First-principles data

Task: estimate the HSE06 with r2SCAN's spin-orbit shift result for the 2D heterostructure YOI/WSe₂.
Answer: computed band gap of WSe₂ 1.72 eV and computed band gap of YOI 4.44 eV

Task: estimate the HSE06 with r2SCAN's spin-orbit shift result for the 2D heterostructure HfS₂/PtTeS.
Answer: computed band gap of PtTeS 1.23 eV and computed band gap of HfS₂ 2.01 eV

Task: estimate the HSE06 with r2SCAN's spin-orbit shift result for the 2D heterostructure PtTeS/W₀.₇₅Mo₀.₂₅Te₂ (remark: unreliable, as it has next to no gap).
Answer: computed band gap of W0.75Mo0.25Te2 1.22 eV and computed band gap of PtTeS 1.23 eV

Task: estimate the HSE06 with r2SCAN's spin-orbit shift result for the 2D heterostructure PtTeS/BiOI.
Answer: computed band gap of BiOI 2.01 eV and computed band gap of PtTeS 1.23 eV

Q: What does HSE06 with r2SCAN's spin-orbit shift give for the 2D heterostructure Mg(OH)₂/PbI₂?
A: The computed band gap of PbI₂ is 2.54 eV and the computed band gap of Mg(OH)₂ is 4.69 eV.

Task: estimate the HSE06 with r2SCAN's spin-orbit shift result for the 2D heterostructure BN/Cu₂WS₄.
Answer: computed band gap of Cu₂WS₄ 2.48 eV and computed band gap of BN 5.65 eV

Task: estimate the HSE06 with r2SCAN's spin-orbit shift result for the 2D heterostructure Bi₂Te₃/SiH.
Answer: computed band gap of SiH 2.91 eV

Q: What does HSE06 with r2SCAN's spin-orbit shift give for MgCl2 on PdSe2?
A: The computed band gap of PdSe₂ is 2.25 eV and the computed band gap of MgCl₂ is 7.44 eV.

Task: estimate the HSE06 with r2SCAN's spin-orbit shift result for the 2D heterostructure BiOBr/PtSTe.
Answer: computed band gap of PtSTe 1.23 eV and computed band gap of BiOBr 3.08 eV

Q: What does HSE06 with r2SCAN's spin-orbit shift give for the 2D heterostructure antimonene/ZrSe₂ (remark: unreliable, as it has next to no gap)?
A: The computed band gap of ZrSe₂ is 1.08 eV and the computed band gap of antimonene is 1.47 eV.

Task: estimate the HSE06 with r2SCAN's spin-orbit shift result for the 2D heterostructure ZrNI/MgAl₂Se₄.
Answer: computed band gap of MgAl₂Se₄ 2.10 eV and computed band gap of ZrNI 1.17 eV

Task: estimate the HSE06 with r2SCAN's spin-orbit shift result for the 2D heterostructure ZrNBr/PtTeS.
Answer: computed band gap of PtTeS 1.23 eV and computed band gap of ZrNBr 2.58 eV

Task: estimate the HSE06 with r2SCAN's spin-orbit shift result for the 2D heterostructure HfNCl/ZrNI.
Answer: computed band gap of ZrNI 1.17 eV and computed band gap of HfNCl 3.37 eV

Q: What does HSE06 with r2SCAN's spin-orbit shift give for SnSe2 on MoS2?
A: The computed band gap of MoS₂ is 2.07 eV and the computed band gap of SnSe₂ is 1.45 eV.

Task: estimate the HSE06 with r2SCAN's spin-orbit shift result for the 2D heterostructure BiTeBr/HfSe₂.
Answer: computed band gap of HfSe₂ 1.13 eV and computed band gap of BiTeBr 1.41 eV

Task: estimate the HSE06 with r2SCAN's spin-orbit shift result for AlOCl on ZrS2.
Answer: computed band gap of ZrS₂ 1.98 eV and computed band gap of AlOCl 7.51 eV

Task: estimate the HSE06 with r2SCAN's spin-orbit shift result for the 2D heterostructure CaI₂/MoTe₂.
Answer: computed band gap of MoTe₂ 1.37 eV and computed band gap of CaI₂ 4.65 eV

Q: What does HSE06 with r2SCAN's spin-orbit shift give for the 2D heterostructure MoSSe/ZrSe₂?
A: The computed band gap of ZrSe₂ is 1.08 eV and the computed band gap of MoSSe is 1.94 eV.

Q: What does HSE06 with r2SCAN's spin-orbit shift give for the 2D heterostructure SnO/BiTeI?
A: The computed band gap of BiTeI is 1.17 eV and the computed band gap of SnO is 3.96 eV.

Task: estimate the HSE06 with r2SCAN's spin-orbit shift result for the 2D heterostructure WSeTe/MoTe₂.
Answer: computed band gap of MoTe₂ 1.37 eV and computed band gap of WSeTe 1.49 eV

Q: What does HSE06 with r2SCAN's spin-orbit shift give for the 2D heterostructure PtTeS/WSTe (remark: unreliable, as it has next to no gap)?
A: The computed band gap of WSTe is 1.65 eV and the computed band gap of PtTeS is 1.23 eV.

Q: What does HSE06 with r2SCAN's spin-orbit shift give for AlOCl on PtO2?
A: The computed band gap of PtO₂ is 3.43 eV and the computed band gap of AlOCl is 7.51 eV.

Q: What does HSE06 with r2SCAN's spin-orbit shift give for the 2D heterostructure HfS₂/BiITe?
A: The computed band gap of BiITe is 1.17 eV and the computed band gap of HfS₂ is 2.01 eV.

Q: What does HSE06 with r2SCAN's spin-orbit shift give for AlOCl on GaGeTe?
A: The computed band gap of GaGeTe is 1.58 eV and the computed band gap of AlOCl is 7.51 eV.

Task: estimate the HSE06 with r2SCAN's spin-orbit shift result for the 2D heterostructure ScOBr/BiTeBr.
Answer: computed band gap of BiTeBr 1.41 eV and computed band gap of ScOBr 4.83 eV

Task: estimate the HSE06 with r2SCAN's spin-orbit shift result for the 2D heterostructure ZrSSe/WSeTe (remark: unreliable, as it has next to no gap).
Answer: computed band gap of WSeTe 1.49 eV and computed band gap of ZrSSe 1.38 eV

Q: What does HSE06 with r2SCAN's spin-orbit shift give for the 2D heterostructure CaI₂/CdI₂?
A: The computed band gap of CdI₂ is 3.12 eV and the computed band gap of CaI₂ is 4.65 eV.

Task: estimate the HSE06 with r2SCAN's spin-orbit shift result for the 2D heterostructure MgI₂/ZrSSe.
Answer: computed band gap of ZrSSe 1.38 eV and computed band gap of MgI₂ 4.25 eV

Task: estimate the HSE06 with r2SCAN's spin-orbit shift result for the 2D heterostructure ZrS₂/PtTeSe.
Answer: computed band gap of PtTeSe 1.13 eV and computed band gap of ZrS₂ 1.98 eV

Task: estimate the HSE06 with r2SCAN's spin-orbit shift result for the 2D heterostructure InOBr/PtSeS.
Answer: computed band gap of PtSeS 2.11 eV and computed band gap of InOBr 3.65 eV

Q: What does HSE06 with r2SCAN's spin-orbit shift give for the 2D heterostructure ZrS₂/MoSe₂?
A: The computed band gap of MoSe₂ is 1.79 eV and the computed band gap of ZrS₂ is 1.98 eV.

Task: estimate the HSE06 with r2SCAN's spin-orbit shift result for BiOCl on BiOBr.
Answer: computed band gap of BiOBr 3.08 eV and computed band gap of BiOCl 3.51 eV